Calculations on the (101) face of Ti5ZnSb2 (space group I4/mcm, tetragonal) (d_slab = 11.4 Å) with hybrid DFT (HSE06) yield a density of states N(E) averaged over approximately EF ± 0.2 eV of 0.524 states/eV per atom. With HISS+SOC, we obtain for a thin (11-20)-oriented layer of BaSrPtSi (≈11-Å-thick layer with the outermost Ba substituted by Ca, indices in the ordered crystal's lattice basis) a density of states N(E) averaged over approximately EF ± 0.2 eV of 0.566 states/eV per atom. With DFT (PBEsol), we obtain for the (11-20) face of FeCo2Ni4 (space group R3m, rhombohedral) (d_slab = 4.9 Å) a density of states N(E) averaged over approximately EF ± 0.2 eV of 1.300 states/eV per atom, a degree of spin polarisation around EF of -73.56 % and a highest spin moment of any atom of 2.973 Bohr magnetons. Calculations on a thin (110)-oriented layer of Zr2TiCu (about 11 Å thick, with gold in place of the outermost copper) with hybrid DFT (HSE06) yield a density of states N(E) averaged over approximately EF ± 0.2 eV of 0.752 states/eV per atom. With hybrid DFT (HSE06), we obtain for the (010) face of AuCu5 (space group Cmmm, orthorhombic) (d_slab = 11.0 Å) (remark: doubtful) a density of states N(E) averaged over approximately EF ± 0.2 eV of 0.212 states/eV per atom. With DFT (PBEsol), we obtain for the (110) face of Sc2IrAg (space group Fm-3m, cubic) (d_slab = 9.3 Å) a density of states N(E) averaged over approximately EF ± 0.2 eV of 0.673 states/eV per atom. Calculations on the (100) face of BaZn2InSn (space group P4/nmm, tetragonal) (d_slab = 7.0 Å) with DFT (PBEsol) yield a density of states N(E) averaged over approximately EF ± 0.2 eV of 0.508 states/eV per atom. With DFT (LDA), we obtain for NbMo2SSe5 (space group Cm, monoclinic) a density of states N(E) averaged over approximately EF ± 0.2 eV of 0.382 states/eV per atom. With DFT (LDA), we obtain for the (10-10) face of Ni3Ga2Al (space group P-3m1, trigonal) (d_slab = 10.5 Å) a density of states N(E) averaged over approximately EF ± 0.2 eV of 0.517 states/eV per atom. With DFT (PBEsol), we obtain for the (11-20) face of hcp nickel (space group P6_3/mmc, hexagonal) (d_slab = 6.1 Å) a density of states N(E) averaged over approximately EF ± 0.2 eV of 1.794 states/eV per atom, a degree of spin polarisation around EF of -80.20 % and a highest spin moment of any atom of 0.791 Bohr magnetons. Calculations on the (110) face of RhInBi (space group F-43m, cubic) (d_slab = 20.5 Å) with hybrid DFT (HSE06) yield a density of states N(E) averaged over approximately EF ± 0.2 eV of 0.377 states/eV per atom. With hybrid DFT (HSE06), we obtain for the (100) face of V3PtN (space group C2/m, monoclinic) (d_slab = 13.2 Å) a density of states N(E) averaged over approximately EF ± 0.2 eV of 0.540 states/eV per atom.